Simulation summary

- HfRh2Au in P4/mmm: r2SCAN density 15.29 g/cm³, energy above competing phases -28 meV/atom, cohesive energy 5.92 eV/atom, states at Fermi level 0.67 per eV per atom
- Ca2GeO4 in Pbam, (011) surface: r2SCAN surface energy 0.87 J/m2
- wurtz-kesterite SnZnLi2S4: r2SCAN density 3.16 g/cm³, energy above competing phases -18 meV/atom, cohesive energy 3.52 eV/atom; vs experiment: SnZnLi2S4 (phase not stated): density 3.173 g/cm³ (calculated from X-ray cell)
- ZrBi in Cmcm, (041) surface: LDA work function 4.32 eV